Simulation summary

Task: estimate the r2SCAN+rVV10 result for the reaction Hf* + TMEDA(g) → Hf(TMEDA)* (TMEDA = tetramethylethylenediamine) at a top Hf atom (originally bonded to 4 O and 3 Cl) on chlorinated (-111)-oriented slab of monoclinic HfO2 with 9.2 × 10¹⁴ chlorine atoms per cm² (1.31 nm² surface cell) (remark: not checked against measurements; includes the strain of a crowded layer; may include a rearrangement of the surface).
Answer: ΔE_rxn for the ligand-uptake step -1.88 eV

Q: What does r2SCAN+rVV10 give for the reaction HfCl2* + F* + HCl(g) → HfCl3* + HF(g) at the added Hf atom (originally bonded to 6 F) on (100) surface of HfF4 with one extra HfF4 unit (1.52 nm² surface cell) (remark: not checked against measurements)?
A: The ΔE_rxn for the ligand-uptake step is 0.31 eV.

Task: estimate the r2SCAN+rVV10 result for the reaction In* + F* + HBr(g) → InBr* + HF(g) at a top In atom (originally bonded to 6 F) on (01-12) surface of InF3 (1.17 nm² surface cell) (remark: not checked against measurements).
Answer: ΔE_rxn for the ligand-uptake step -0.50 eV

Q: What does rev-vdW-DF2//r2SCAN+rVV10 give for the reaction Mn(acac)* + Hacac(g) → Mn(acac)2* + H* (on O) at a top Mn atom (originally bonded to 5 O) on bare MnO(100) surface (1.35 nm² surface cell) (remark: not checked against measurements; a state may be metastable; a structure isn't fully relaxed)?
A: The ΔE_rxn for the ligand-uptake step is -1.38 eV.

Q: What does rev-vdW-DF2//r2SCAN+rVV10 give for the reaction Ti* + F* + Hhfac(g) → Ti(hfac)* + HF(g) at a top Ti atom (originally bonded to 4 O and 2 F) on anatase TiO2(101) fluorinated to 10.3 F per nm² (1.16 nm² surface cell) (remark: not checked against measurements)?
A: The ΔE_rxn for the ligand-uptake step is 0.32 eV.

Q: What does rev-vdW-DF2//r2SCAN+rVV10 give for the reaction Al(NMe2)* + F* + HNMe2(g) → Al(NMe2)2* + HF(g) at a top Al atom (originally bonded to 5 F) on α-AlF3(01-12) at its fivefold site (1.92 nm² cell) (remark: not checked against measurements; a state may be metastable)?
A: The ΔE_rxn for the ligand-uptake step is 1.53 eV.

Q: What does r2SCAN+rVV10 give for the reaction In(Me2amd)* + F* + H(Me2amd)(g) → In(Me2amd)2* + HF(g) (Me2amd = N,N'-dimethylacetamidinate) at a top In atom (originally bonded to 3 O and 3 F) on fluorine-terminated bixbyite-type In2O3(111) with a F surface density of 3.4 nm⁻² (1.78 nm² surface cell) (remark: not checked against measurements; a state may be metastable)?
A: The ΔE_rxn for the ligand-uptake step is 0.57 eV.

Q: What does RPBE//r2SCAN+rVV10 give for the reaction Co* + Cl* + CH4(g) → Co(CH3)* + HCl(g) at the added Co atom (originally bonded to 4 Cl) on (10-14) surface of CoCl2 with one extra CoCl2 unit (1.49 nm² surface cell) (remark: not checked against measurements; another spin state is close in energy; its electronic state is in doubt)?
A: The ΔE_rxn for the ligand-uptake step is 1.69 eV.